Simulation summary

formula & case & method & remark & result \\
\hline
amorphous HfO$_2$ with 6.7 OH/nm² & reaction O-H* + HfCl4 → O-HfCl3* + HCl at a full inhibitor layer of bis(dimethylamino)dimethylsilane (bound by SiMe2(NMe2)2 + H* → SiC4H12N* + C2H7N; 1.7 per nm²), less one molecule per cell,, 1.19 nm² surface unit cell & HSE06-D3(BJ)//r2SCAN+rVV10 & not checked against measurements; from a constrained structure, not a true saddle; one patch of a glass that a learned potential made; the true top may be higher & transition-state level, with the zero of energy at the separated reactants -1.58 eV; reaction barrier from the adsorbed state 0.88 eV; shift of the transition-state energy by the inhibitor, inhibited less uninhibited surface, each at its best site 0.18 eV \\
amorphous SiO$_2$ with 4.1 OH/nm² & reaction O-[C4H12NSi]* + Ti(NMe2)4 → O-Ti(NMe2)3* + [C4H12NSi]NMe2 (Ti(NMe2)4 = tetrakis(dimethylamido)titanium) at a full inhibitor layer of bis(dimethylamino)dimethylsilane (bound by SiMe2(NMe2)2 + H* → SiC4H12N* + C2H7N; 2.1 per nm²), less one molecule per cell,, 1.45 nm² surface unit cell & r2SCAN+rVV10 & not checked against measurements; a higher saddle may lie on the way; an unconfirmed saddle; one patch of a glass that a learned potential made; the reference layer relaxed to a lower form; the slab has a lower form & transition-state level, with the zero of energy at the separated reactants 0.67 eV; reaction barrier from the adsorbed state 1.43 eV \\
clean Ru(0001) & reaction C2H3O2* + H2O → AcOH + OH* at a full inhibitor layer of acetic acid (bound by AcOH → C2H3O2* + ½ H2; 7.6 per nm²), 1.57 nm² surface unit cell & optB88-vdW//r2SCAN+rVV10 & r2SCAN+rVV10 missed its lab check on layers' densities and losses & transition-state level, with the zero of energy at the separated reactants 0.77 eV; reaction energy from the separated reactants to the adsorbed products 0.63 eV; reaction energy between isolated reactants and isolated products 1.50 eV; E$_{des}$ of the gaseous product 0.86 eV \\
a-Si$_3$N$_4$ surface bearing 4.3 NH$_2$ groups and 4.3 NH groups per nm² & reaction N-H* + Ru(tmm)(CO)3 → N-Ru(CO)3(tmm·H)* (Ru(tmm)(CO)3 = tricarbonyl(trimethylenemethane)ruthenium) at a full inhibitor layer of 2,2,6,6-tetramethyl-3,5-heptanedione (enol) (bound by Hthd + NH2* → C11H19O2* + NH3; 1.7 per nm²), 1.16 nm² surface unit cell & optB88-vdW//r2SCAN+rVV10 & not checked against measurements; from a constrained structure, not a true saddle; its edge-sharing tetrahedra may be unusually reactive; one patch of a glass that a learned potential made; the slab has a lower form & transition-state level, with the zero of energy at the separated reactants 3.70 eV; reaction barrier from the adsorbed state 4.39 eV; shift of the transition-state energy by the inhibitor, inhibited less uninhibited surface, each at its best site 3.57 eV \\